DFT results

Compound	Symmetry	Case	Method	Remark	Result
CsCdAs<sub>3</sub>O<sub>6</sub>	R3	-	DFT-LDA	-	theoretical largest spacing between adjacent energy levels near the Fermi level 2.539 eV; theoretical E<sub>gap</sub> (HOMO-LUMO) 2.539 eV
MgAu2AgAl2	P-3m1	(11-20) surface, 9.0 Å film	HSE06 hybrid DFT	doubtful	DOS near E<sub>F</sub> (about ±0.2 eV) 0.294 states/eV per atom
Ga<sub>2</sub>GeS	I-42d	-	MACE-MPA-0+D3(BJ) (machine-learned potential)	-	atomic volume 22.0 Å3/atom
ordered ZnSe<sub>0.5</sub>Te<sub>0.5</sub>	Pmm2	chlorine atom occupying a selenium lattice site (Cl<sub>Se</sub>) (site 2 of 2), 1 in 6	SCAN+rVV10	doubtful: it includes the strain energy of another functional's geometry	substitution energy E<sub>sub</sub> 1.29 eV
Ag<sub>2</sub>Al<sub>2</sub>S<sub>3</sub>Te	C2	-	PET-MAD-S 1.6 (machine-learned potential)	-	E<sub>f</sub> -0.79 eV/atom
Ba<sub>3</sub>Cr<sub>2</sub>O<sub>8</sub>	R-3m	-	DFT-LDA	-	DOS near E<sub>F</sub> (about ±0.4 eV) 0.418 states/eV per atom; DOS spin polarization near E<sub>F</sub> 88.75 %; maximum spin magnetic moment on a single atom 0.836 Bohr magnetons
In3Al2GaAs3Sb3	P31m	-	GAM	-	E<sub>f</sub> 0.04 eV/atom
Li<sub>2</sub>SiTeSe<sub>2</sub>	Cmc2<sub>1</sub>	-	r2SCAN meta-GGA	-	theoretical bandgap 2.38 eV
Ga5As3Sb2	Cm	Ge substituting for Sb, 1 in 6	r2SCAN meta-GGA	-	cell length a 7.106 Å; cell parameter along the b axis 20.63 Å; unit-cell parameter c 4.103 Å; mean dopant-site bond length (CN = 4) 2.435 Å; atomic volume change ΔΩ/Ω<sub>0</sub> -1.666 %
Fe<sub>2</sub>Al	I4<sub>1</sub>/amd	(001) face, 11.2 Å film	GGA-PBEsol	-	specific surface energy 1.92 J m⁻²
ordered Cs<sub>0.5</sub>Li<sub>0.5</sub>I	P4/nmm	neutral iodine interstitial (I<sub>i</sub>), 64-atom cell	AM05	-	total spin magnetic moment of the cell 1 Bohr magnetons; maximum spin magnetic moment on a single atom 0.409 Bohr magnetons
CrGaSe<sub>3</sub>	Cmc2<sub>1</sub>	isolated sheet, 2 layers	r²SCAN+rVV10	-	maximum spin magnetic moment on a single atom 3.049 Bohr magnetons
NaCaClBr<sub>2</sub>	Cmcm	tellurium atom occupying a bromine lattice site (Te<sub>Br</sub>), 1 in 12	HSE06 hybrid DFT	-	cell length a 4.215 Å; cell parameter along the b axis 13.73 Å; unit-cell parameter c 10.08 Å; mean dopant-site bond length (CN = 2) 3.143 Å; atomic volume change ΔΩ/Ω<sub>0</sub> 2.398 %
SnTe<sub>2</sub>	Pa-3	-	r2SCAN meta-GGA	doubtful	DOS near E<sub>F</sub> (about ±0.4 eV) 0.566 states/eV per atom
FeCoNi<sub>2</sub>	P-3m1	(10-10) face, 6.4 Å film	MEAM (force field)	-	specific surface energy 1.85 J m⁻²
Pt2CuIn4	R-3m	-	r2SCAN meta-GGA	-	cell length a 4.315 Å; unit-cell parameter c 27.09 Å; theoretical density 10.41 g/cm3; average distance from each atom to its closest neighbor 2.671 Å; shortest nearest-neighbor distance 2.559 Å
Ca<sub>2</sub>PtPdSn<sub>4</sub>	Amm2	neutral palladium vacancy (V<sub>Pd</sub>), 32-atom cell	DFT-LDA	-	DOS near E<sub>F</sub> (about ±0.4 eV) 0.381 states/eV per atom
In<sub>5</sub>NP<sub>4</sub>	Cm	neutral indium vacancy (V<sub>In</sub>) (site 2 of 5), 30-atom cell	GGA-PBEsol	doubtful: the moment doesn't fit the electron count, so bands are partly filled on this k-mesh	total spin magnetic moment of the cell 0.777 Bohr magnetons; maximum spin magnetic moment on a single atom 0.125 Bohr magnetons
Ge2SeTe	Pmc21	-	GW (G0W0@r²SCAN)	-	theoretical bandgap 0.86 eV
GdLuO<sub>3</sub>	Pnma	(001) face, 11.2 Å film	HISS	-	E<sub>vac</sub> − E<sub>CBM</sub> 1.71 eV
TlCdCrCl<sub>6</sub>	P312	(11-20) face, 6.5 Å film	HSE12	-	maximum spin magnetic moment on a single atom 2.806 Bohr magnetons
SrCu2As2	-	(100) film, about 11 Å thick (on the ordered crystal's own axes)	GGA-PBEsol	-	work function 3.95 eV
CsRbLi2Br4	Imm2	-	GGA-PBEsol	-	Hill shear modulus 7.15 GPa; VRH Young's modulus 18.73 GPa; largest normal-mode wavenumber at the simulation cell's Brillouin-zone center 369.2 cm-1; energy relative to the composition-weighted average of RbLiBr<sub>2</sub> and CsLiBr<sub>2</sub> in their Immm forms 2.515 meV atom⁻¹; longitudinal sound speed in the polycrystalline material 2.686 km s⁻¹
ZrCoZn	P-62m	(10-10) face, 17.6 Å film	r2SCAN meta-GGA	-	average distance from each atom to its closest neighbor 2.513 Å; distance between the top and bottom atomic planes of the slab 16.13 Å; shortest nearest-neighbor distance 2.411 Å